Compound	Space group	System	Functional	Remark	Result
Mg2Y2Cu	Ibam	(110) surface, 11.5 Å film	HSE12	doubtful: it includes the strain energy of another functional's geometry	surface formation energy 1.0 J/m²
tetragonal Sr₂Zn₄GaSn₃	#115	Sb_Sn center (4-fold site), 1 in 12	DFT-r2SCAN	-	substitution energy E_sub -0.1 eV
monoclinic Ag₄Cu₃	#12	(100) face, 9.4 Å film	DFT-HSE06	-	computed bandgap 0.0 eV
orthorhombic Au₄Ag₃	#71	-	DFT (LDA)	doubtful: it includes the strain energy of another functional's geometry	E_f 0.0 eV atom⁻¹
tetragonal Ti₂Ag	#139	(101) face, 11.3 Å film	DFT-HSE06	-	computed bandgap 0.0 eV
Ca3Ga4Si2	C2/m	-	DFT-r2SCAN	-	average volume per atom 22 A^3/atom
hexagonal Hf₄GaC₂Se	#187	neutral V_Hf center (site 1 of 2), 32-atom cell	DFT-PBEsol	-	density of states N(E) averaged over approximately EF ± 0.4 eV 0.300 states/eV per atom
Sr3Ga3Si2SbO14	P321	Cd substituting for Ga, 16.7% Cd	PBEsol+D3(BJ)	-	computed largest energy gap near the Fermi level 3.009 eV; computed energy gap between occupied and unoccupied states 0.199 eV
tetragonal Fe₂Pt₂PdNi₃	#99	neutral Ni_Pt center, 32-atom cell	DFT-r2SCAN	-	density of states N(E) averaged over approximately EF ± 0.4 eV 0.668 states/eV per atom; spin polarisation near the Fermi level -54.38 %; net μ_spin per cell 40.35 μB; maximum local spin moment 3.458 μB
orthorhombic ordered Ga₀.₄Al₀.₆As₀.₆Sb₀.₄	#44	(010) face, 8.3 Å film	PET-OMat-S (machine-learned potential)	-	surface formation energy 0.5 J/m²
tetragonal HfZrN₂O	#107	neutral V_N center, 25-atom cell, from the pure elements	GAM	-	E_form 3.2 eV
monoclinic SrMg₆In₆	#12	neutral Inᵢ center, 26-atom cell, from the pure elements	DFT-r2SCAN	doubtful	E_form 0.8 eV
TaRh2Ni	I4/mmm	neutral Ta vacancy, 32-atom cell	DFT-r2SCAN	-	density of states N(E) averaged over approximately EF ± 0.4 eV 1.078 states/eV per atom
tetragonal ordered Rb₀.₅Li₀.₅Br	#129	(100) face, 10.0 Å film	DFT-HSE06	-	electron affinity (EA) 1.6 eV
monoclinic Cu₂ZnSiS₂Te₂	#5	Se_S center, 1 in 8	MACE-MPA-0 (machine-learned potential)	-	substitution energy E_sub 0.2 eV
orthorhombic RhCo₅Ni₂	#59	-	PET-OMat-S (machine-learned potential)	-	E_f 0.0 eV atom⁻¹